DFT results

Q: What does PBEsol give for TiNi₄Si₃ (Cmm2)?
A: The lowest optical-branch frequency at the BZ center (negative for an imaginary mode) is 103.5 1/cm.

Task: estimate the PBEsol result for MnCo2Ge (Fm-3m) (+1.5% biaxial strain in the (001) plane).
Answer: orbital moment of the most magnetic element 0.015 Bohr magnetons, E_strained − E_unstrained 4.176 meV atom⁻¹ and average in-plane stress (tensile positive) 3.974 GPa

Q: What does GAM give for ZrAl₂CaO₆ (R3)?
A: The ΔHf is -2.55 eV per atom.

Q: What does HSE06 give for In₂GeF₆ (C2/m)?
A: The photon energy at which the absorption coefficient reaches 10 μm⁻¹ is 3.664 eV, the reflectance at 589 nm is 10.64 %, the 589 nm refractive index is 1.968, the extinction coefficient at 589 nm is 0.000, the 193 nm refractive index is 1.231 and the extinction coefficient at 193 nm is 0.770.

Task: estimate the PBEsol result for GaAu₂RhSc₄ (R-3m) (at 1.5 GPa).
Answer: volume 17.9 A^3/atom

Q: What does WC give for MnNb₂Te₄ (C2/m) (spins 120° spiral)?
A: The largest atomic spin magnetic moment is 3.686 Bohr magnetons and the E − E(FM start) is -13.66 meV per Mn atom.

Task: estimate the HSE06 result for Ca2MgAsN (P4/mmm).
Answer: lowest optical-branch frequency at the BZ center (negative for an imaginary mode) 44.66 1/cm

Q: What does PET-OMat-S (machine-learned potential) give for GaHf₂N (P6₃/mmc)?
A: The volume is 15.6 A^3/atom.